Calculated properties

Crystal  Space group  Case  Method  Remark  Result
MgZn2Al3  Cmmm  on the lattice of MgZn2Ga3  DFT (PBEsol)  without LO-TO splitting  highest Γ-point phonon frequency 308 cm⁻¹
Ca$_{4}$SeTe$_{3}$  Cmmm  -3% strain applied along the [010] axis  r2SCAN meta-GGA  -  wavenumber of the lowest-lying optical phonon at the Brillouin zone centre (negative if imaginary) 61.46 cm⁻¹; mean electronic dielectric constant ε$_{∞}$ 5.789; directionally averaged long-wavelength refractive index 2.406
HfZrNi$_{4}$Al$_{2}$  P$\bar{6}$m2  -  r2SCAN meta-GGA  -  phonon-limited basal-plane resistivity at 300 K 19.67 uOhm cm; phonon-limited resistivity along the c axis at 300 K 29.61 uOhm cm; electron-phonon mass enhancement parameter λ 0.425; electronic mean free path ℓ at 300 K 5.511 nm
LiHf$_{4}$InC$_{2}$  P$\bar{6}$m2  -  DFT-LDA  -  DOS within ~0.2 eV of E$_{F}$ 0.536 states/eV per atom
Pb4CdSnTe6  P-3m1  -  HSE06 hybrid DFT  -  unit-cell parameter a 4.537 Å; c-axis lattice parameter 22.21 Å; D$_{calc}$ 7.656 g/cm³; mean nearest-neighbour (NN) spacing 3.185 Å
W$_{2}$Rh$_{3}$Zn  P4/mmm  -  MS2  -  DOS within ~0.2 eV of E$_{F}$ 0.487 states/eV per atom
HfTaV$_{2}$Ge$_{2}$  P4mm  -  DFT (PBEsol)  -  volume 15.4 Å3/atom
PdZn  P2$_{1}$3  -  r2SCAN meta-GGA  -  electron-phonon mass enhancement parameter λ 0.394; electronic mean free path ℓ at 300 K 8.290 nm